Q: What does r²SCAN+D3(BJ)-ATM give for a neutral Ta-on-Sn antisite defect in TaSn$_{2}$Pt$_{2}$Se$_{10}$ (P$\bar{3}$m1, #164) (supercell size: 45 atoms, reference: pure elements)?
A: The formation energy is -1.22 eV.

Task: estimate the LDA result for a neutral Ir interstitial in Mg2IrInO6 (R3) (40-atom cell, from the pure elements) (remark: not the ground state; doubtful: it includes the strain energy of another functional's geometry).
Answer: formation energy 1.40 eV